Computed values

Calculations on Cs2SrF4 in I4/mmm with r²SCAN yield a softest optical mode frequency at q = 0 (negative if unstable) of 34.87 1/cm, a mean clamped-ion dielectric constant of 2.159, a directionally averaged long-wavelength refractive index of 1.469 and a Δn (n$_{e}$ − n$_{o}$) of 0.014.
With PET-OMat-S (machine-learned potential), we obtain for the rubidium gold bromide Rb$_{3}$AuBr$_{2}$ in #139 (remark: without LO-TO splitting) a top zone-centre optical mode of 76 1/cm.